Computed values

When the reaction Ru(dmpd)2* → Ru(dmpd)* + dmpd* on Ru(10-11) (dmpd: 2,4-dimethylpentadienyl) is calculated with rev-vdW-DF2 (remark: this method puts whole depositions too far uphill), the ΔE_rxn (species adsorbed separately) is -4.43 eV.
We ran r2SCAN+rVV10//rev-vdW-DF2 on the reaction CF2C(O)CC(CF3)O* → CC(CF3)O* + CF2CO* on Rh(211) (remark: not checked against measurements; the slab's lower magnetic state isn't used) and found that its ΔE_rxn (species adsorbed separately) is -0.94 eV.
We ran r2SCAN+rVV10//rev-vdW-DF2 on the reaction SiH* → H* + Si* on Si/Ti-terminated C54-TiSi2(131) (axes a < b < c) (remark: not checked against measurements) and found that its ΔE_rxn (species adsorbed separately) is -0.04 eV.
When the reaction (Cp)* → CHCHCHCHCH* on Ni-terminated δ-Ni2Si(100) (axes b < a < c) is calculated with RPBE//rev-vdW-DF2 (remark: not checked against measurements), the ΔE_rxn (species adsorbed separately) is 0.92 eV.
When the NH₂* → NH* + H* step on an Ir(111) surface pre-dosed with 5.8 NH per nm² (simulation cell of 1.03 nm² in the surface plane) is calculated with optB88-vdW//rev-vdW-DF2 (remark: not checked against measurements), the ΔE_rxn (species adsorbed separately) is 0.03 eV.
We ran rev-vdW-DF2 on SiHCH₃* → SiCH₃* + H* on the Si-terminated CoSi₂(111) surface (remark: not checked against measurements) and found that its ΔE_rxn (species adsorbed separately) is -0.23 eV.
When the reaction SiF3I* → SiF3* + I* on Ru/Si-terminated CsCl-type RuSi(110) is calculated with rev-vdW-DF2 (remark: not checked against measurements), the ΔE_rxn (species adsorbed separately) is -1.49 eV.
When the reaction CHCHCHCHCCH* + O* → CHCCHCHCCH* + OH* on Mo(111) is calculated with rev-vdW-DF2 (remark: not checked against measurements), the ΔE_rxn (species adsorbed separately) is -0.44 eV.